Crystal  Space group  System  Method  Remark  Result
W2TiMoTe8  P1  Al substituting for Mo, 1 in 4  PET-OMAD-S (machine-learned potential)  doubtful: it includes the strain energy of another functional's geometry  ΔE_sub 1.09 eV
CaSnO3  R-3  S substituting for O, 1 in 24  HSE06  -  a 5.531 Å; unit-cell edge length c 15.52 Å; avg. dopant–NN distance (4 neighbors) 2.509 Å; ΔV_atom/V_atom 2.832 %
Zr3GeO8  P-43m  -  HSE06  doubtful: the cell and its end members may not have kept one structure  formation energy referenced to the Pbcn phases of GeO2 and ZrO2 -41.75 meV per atom
CoNi5Cu4(110)  P4/mmm  film 5.2 angstroms in thickness  r²SCAN  -  calculated electronic band gap 0.00 eV